Calculated properties

- beta-bismuth orthotantalate, Ge replacing Ta (Ge_Ta) (site 1 of 2), 1 out of 4: GGA-PBEsol (remark: doubtful: the moment doesn't fit the electron count, so bands are partly filled on this k-mesh) total spin magnetic moment of the cell 0.889 μB, largest atomic spin magnetic moment 0.186 μB
- Zn3Ga2Si3N8 [Cmm2], neutral N vacancy (next to 1 Ga, 1 Si and 2 Zn), 32-atom cell: r2SCAN+D4 (remark: doubtful) total spin magnetic moment of the cell 0.333 μB, largest atomic spin magnetic moment 0.038 μB